Simulation summary

compound  symmetry  theory  remark  largest atomic moment [μB]  magnetisation [T]  size of the spin polarisation at Fermi level [%]  lead of parallel spins over the best other order [meV per magnetic atom]
Tb4FeGa12  #229  DFT (r2SCAN)  4f moments left out  2.36  0.07  36  39
Ti2ZnAl  #123  DFT (r2SCAN)  the magnetic order is undecided  0.79  0.36  30  4
Pr2Ga2Ge  #71  DFT (r2SCAN)  4f moments left out  0.13  0.07  3  23
Y6FeSb2  #189  r2SCAN+rVV10  -  2.73  0.03  6  56